DFT results

1. AgCu$_7$ (space group C2/m, #12): r²SCAN reflectance at a wavelength of 450 nm 57 %, reflectance at a wavelength of 550 nm 66 %, reflectance at a wavelength of 633 nm 72 %, reflectance at a wavelength of 650 nm 75 %
2. MnGaF$_5$·2H$_2$O (space group Imma, #74): r²SCAN+U total magnetic moment per atom 0.00 Bohr magnetons per atom
3. C$_{11}$H$_{19}$NO (space group P-1, #2): HSE06 theoretical lowest direct bandgap 4.09 eV, theoretical band gap including spin-orbit coupling 3.99 eV
4. Mn$_2$FeP$_3$O$_{12}$ (space group C2/c, #15): r²SCAN+U shifted to the HSE06 gap theoretical E$_{onset}$ − E$_g$ 0.20 eV, energy at which direct absorption first reaches 10 per micrometre 2.71 eV, direct-transition absorption coefficient α(589 nm) 0.00 per μm, theoretical maximum power conversion efficiency of a 0.5 μm thick solar cell from direct absorption 15.2 %
5. Fe$_2$BP$_3$O$_{12}$ (space group P6$_3$/m, #176): r²SCAN+U EFG tensor eigenvalue V$_{zz}$ for Fe 0.24 ×10²¹ V/m², EFG asymmetry (Fe) 0.00, EFG tensor eigenvalue V$_{zz}$ for B 2.37 ×10²¹ V/m², EFG asymmetry (B) 0.00, magnitude of the B quadrupole coupling constant 2.33 MHz, frequency of the uppermost B NQR line 1.16 MHz
6. Zr2IrGa2 (space group P4/mnc): r²SCAN N(E$_F$) including spin-orbit coupling 0.17 per eV per atom
7. BaLaCuO$_5$B (space group P4bm, #100): r²SCAN m$_e$* in the ab plane 0.67 m_0, electron effective mass along the c axis 48 m_0
8. Os$_4$Y$_5$Si$_{14}$ (space group P2$_1$/c, #14): r²SCAN N(E$_F$) 0.32 per eV per atom
9. Tl3TmBi2Se6 (space group C2/m): r²SCAN+rVV10 occupation n_6s per Tl atom 1.9, VBM-referenced center of mass of the occupied Tl 6s partial DOS -4.74 eV, occupation n_6p per Tl atom 1.0, occupation n_5d per Tm atom 1.8, occupation n_6s per Bi atom 2.0, VBM-referenced center of mass of the occupied Bi 6s partial DOS -10.44 eV
10. Zr$_4$BN$_2$ (space group Cmcm, #63): r²SCAN (remark: metallic, and in good metals electrons carry most of the heat) ratio of bulk modulus to shear modulus 1.69, longitudinal elastic wave velocity (v$_l$) 7.29 km/s, transverse elastic wave velocity v$_t$ 4.20 km/s, mean sound speed 4.66 km/s, Debye temperature θ$_D$ 572 K, minimal lattice thermal conductivity (k$_{min}$) 1.5 W/m-K
11. SnTaTi$_2$ (space group Cmcm, #63): r²SCAN mean net atomic charge of Ti from Bader analysis 0.97 e, mean net atomic charge of Ta from Bader analysis -0.58 e, mean net atomic charge of Sn from Bader analysis -1.36 e
12. K2Hg2TeO6 (space group C2/m): r²SCAN mean net atomic charge of K from Bader analysis 0.86 e, mean net atomic charge of Hg from Bader analysis 1.02 e, mean net atomic charge of Te from Bader analysis 3.32 e, mean net atomic charge of O from Bader analysis -1.18 e
13. Pt$_3$Hf$_3$Sb$_4$ (space group I-43d, #220): r²SCAN electron DOS mass m$_{de}$ 0.98 m_0, conduction band effective density of states N$_c$ at 300 K 2.4e+19 per cm³, ΔE to next CB 0.00 eV, m$_h$* 1.4 m_0, m*$_{DOS}$,h 10 m_0, N$_v$ at 300 K 7.9e+20 per cm³
14. GaInScY (space group P4mm, #99): r²SCAN EFG tensor eigenvalue V$_{zz}$ for Y -0.75 ×10²¹ V/m², EFG asymmetry (Y) 0.00, EFG tensor eigenvalue V$_{zz}$ for Sc 0.57 ×10²¹ V/m², EFG asymmetry (Sc) 0.00, magnitude of the Sc quadrupole coupling constant 3.01 MHz, frequency of the uppermost Sc NQR line 0.646 MHz
15. Hg$_3$PCl$_3$ (space group P-3m1, #164): r²SCAN+rVV10 occupation n_5d per Hg atom 9.9, VBM-referenced center of mass of the occupied Hg 5d partial DOS -5.49 eV, occupation n_3p per P atom 4.1, VBM-referenced center of mass of the occupied P 3p partial DOS -2.00 eV, occupation n_3p per Cl atom 5.7, VBM-referenced center of mass of the occupied Cl 3p partial DOS -1.82 eV
16. C$_{10}$H$_6$I$_2$ (space group Cc, #9): r²SCAN+rVV10 distance between the nearest carbon and hydrogen atoms 1.08 Å, nearest-neighbour spacing d(C–C) 1.38 Å, distance between the nearest carbon and iodine atoms 2.07 Å